Computed values

Crystal & System & Functional & Result \\
\hline
Ni(iPr-amd)2 adsorbed on Al/Ni-terminated NiAl(110) precovered with 2.4 CH3 per nm² & 1.64 nm² cell, iPr-amd: N,N'-diisopropylacetamidinate & rev-vdW-DF2 & net charge of the adsorbed species by Bader analysis -1.54 e; adsorption-induced work function change -1.11 eV \\
SiMe4 adsorbed on bare MgO(100) & coverage 0.71 per nm², intact & r²SCAN+rVV10 & net charge of the adsorbed species by Bader partitioning -0.05 e; vacuum level shift upon adsorption -0.11 eV \\